the trigonal NbFe₃Ga₂ (10-10) surface (space group P-3m1, no. 164) (7.1 Å thick) was studied in DFT-r2SCAN (remark: doubtful), where its surface energy per unit area equals 1.79 J/m^2.
Within r2SCAN+SOC, the (110) surface of BaCaZn (space group P4/mmm) (8.2 Å film) (remark: doubtful: it includes the strain energy of another functional's geometry) is found to have a surface energy per unit area of 0.46 J/m^2.
Within r2SCAN+SOC, the elemental silver (311) surface (8.6 Å thick) (remark: doubtful: it includes the strain energy of another functional's geometry) is found to have a surface energy per unit area of 1.09 J/m^2. In the lab, Ag (Fm-3m) shows a mean surface energy of 1.14 J/m² (crystal-vapor).
the tetragonal ScTiNi₂ (110) surface (space group P4/mmm, no. 123) (4.3 Å thick) was studied in MACE-MPA-0 (machine-learned potential), where its surface energy per unit area equals 1.24 J/m^2.